We ran r²SCAN on Ti4Hg3SrO12 (space group Im-3, cubic) and found that its bulk modulus is 204 GPa.
We ran r²SCAN on NiTaAs2 (space group Pnma, orthorhombic) and found that its bulk modulus is 167 GPa.
We ran r²SCAN+rVV10 on BiSnNi3 (space group Pnma, orthorhombic) and found that its bulk modulus is 134 GPa.
When Cs2GeCl4 (space group Fmm2, orthorhombic) is calculated with r²SCAN+rVV10, the bulk modulus is 17 GPa.